First-principles data

With r2SCAN, we obtain for a (110)-oriented slab of Ti2WRh (approximately 9 Å thick, with Zr on the outermost Ti sites) a work function of 4.20 eV.
With PBEsol, we obtain for the (100) surface plane of orthorhombic RhCu5 (space group Cmmm) (7.3 Å thick film) a surface energy of 2.00 J/m².
Calculations on a neutral vacancy on the Te sublattice (VTe) (site 5 of 5) in monoclinic Sn2Ge4SeTe5 (space group Pm) (48-atom host supercell, chemical potentials taken from the elemental phases) with PBEsol (remark: doubtful) yield a formation energy of 1.42 eV.
With HSE06, we obtain for monoclinic GaAl2PSb2 (space group Cm) a theoretical band gap of 1.36 eV.
With HSE06, we obtain for the (10-10) surface plane of trigonal CoAg2Cu3 (space group P-3m1) (6.9 Å thick film) (remark: doubtful: it includes the strain energy of another functional's geometry) a surface energy of 1.09 J/m².
Calculations on the (100) surface plane of orthorhombic ordered MnP0.5As0.5 (space group Pmn21) (9.7 Å thick film) with PBEsol yield a net magnetic moment of 0.98 μB per atom.
With r2SCAN, we obtain for a Zn substitutional on Ti (ZnTi) in ilmenite magnesium titanate (1 of 8 replaced) a lattice constant a of 5.056 Å, a lattice constant c of 13.89 Å, a mean distance from the doped site to its 6 nearest neighbours of 2.036 Å and a change in volume per atom of 0.271 %.
With PBEsol, we obtain for the (110) surface plane of tetragonal Nb5Mo4Fe (space group P4/mmm) (9.0 Å thick film) a mean distance to the nearest neighbour of 2.641 Å, a distance between the film's outermost nuclei of 6.696 Å and a shortest distance between two atoms of 2.425 Å.
With vdW-DF2, we obtain for the (100) surface plane of tetragonal V7Ge (space group I4/mmm) (6.3 Å thick film) a work function of 4.81 eV.
Calculations on Mn substituting for Nb (12-fold site) in Be2Nb3 (space group P4/mbm) (1 in 18) with PBEsol yield a substitution energy of 0.16 eV.
Calculations on tetragonal Ru7Ge2Si5 (space group P4/mmm) with AM05 yield a density of states within about 0.4 eV of the Fermi level of 0.184 states/eV per atom.
Calculations on a neutral Co-on-Ni antisite defect (CoNi) in tetragonal Co2PtNi (space group P4/mmm) (32-atom host supercell, chemical potentials taken from the elemental phases) with r2SCAN+rVV10 yield a formation energy of 0.19 eV.
Calculations on the (10-10) surface plane of rhombohedral VMoF6 (space group R-3) (4.5 Å thick film) with HSE06 yield a surface energy of 0.55 J/m².
With HSE06, we obtain for the (100) surface plane of tetragonal W3Si4 (space group I4/mmm) (4.8 Å thick film) (remark: doubtful: it includes the strain energy of another functional's geometry) a surface energy of 3.08 J/m².
Calculations on H substituting for O in rutile VO2 (space group P42/mnm) (1 in 16) with HSE06 (remark: doubtful: the cells may differ in a second way, such as a distortion that only some of them made, so their differences needn't come from the stated change) yield a substitution energy of 2.23 eV.
With EAM (force field), we obtain for tetragonal Ag5Cu3 (space group I4mm) a shear modulus (Hill average) of 40.66 GPa, a Young's modulus (Hill average) of 110.3 GPa, an elastic constant C11 of 163.1 GPa, an elastic constant C12 of 119.7 GPa, an elastic constant C13 of 111.2 GPa and an elastic constant C33 of 151.2 GPa.
With r2SCAN, we obtain for orthorhombic MoRhP (space group Pnma) a formation energy of -0.64 eV per atom.
Calculations on α-YSF (space group P4/nmm) with HSE06 yield a lattice constant a of 3.769 Å, a lattice constant c of 6.818 Å, a density of 4.800 g/cm³, a mean distance to the nearest neighbour of 2.563 Å and a shortest distance between two atoms of 2.442 Å. Measurements on YSF (P4/nmm) find a = 3.77, c = 6.8 Å (α (PbFCl type), X-ray powder diffraction) and a density of 4.79 g/cm³ (tetragonal PbFCl type, X-ray density).
Calculations on the (110) surface plane of L21 GdCu2In (9.3 Å thick film) with PET-OMat-S (machine-learned potential) yield a surface energy of 1.02 J/m².
Calculations on Co3IrAl4 (space group Im-3m) with r2SCAN-L yield a density of states within about 0.4 eV of the Fermi level of 0.425 states/eV per atom.
With rVV10, we obtain for a nanosheet of monoclinic Hf4TiSSe9 (space group Cm) (2L) an electron affinity of 5.43 eV.
Calculations on rhombohedral Hf2Te3 (space group R-3) with MS1 yield a density of states within about 0.4 eV of the Fermi level of 0.462 states/eV per atom.
Calculations on a neutral vacancy on the Cr sublattice (VCr) in tetragonal Cu4CrSe4 (space group I-42m) (simulation box of 36 atoms) with r2SCAN yield a density of states within about 0.4 eV of the Fermi level of 0.540 states/eV per atom, a spin polarisation near the Fermi level of 35.90 %, a net spin moment of the cell of 5.43 μB and a largest spin moment on one atom of 2.918 μB.
With GAM, we obtain for monoclinic Y3Cu4Si2 (space group C2/m) (remark: doubtful: it includes the strain energy of another functional's geometry) a formation energy of -0.26 eV per atom.